HSE06 gives an N dangling bond (backed by three Ga) with S in place of the N near the interface of SiO2 on the polar faces of Al0.25Ga0.75N (1.1 Å into the Al0.25Ga0.75N from interface 2, the N face, (000-1), of Al0.25Ga0.75N against SiO2) (remark: one site in one model; not checked against measurements) a passivation reaction energy (negative if exothermic) exchanging atoms with orthorhombic S8 and N2 molecules (Fermi level at mid-gap of Al0.25Ga0.75N) of -1.54 eV.